First-principles data

Li₄HF₃ (Pm3̄m, No. 221) was studied in rSCAN, where its hole mass (harmonic mean over directions) equals 2.148 m_e.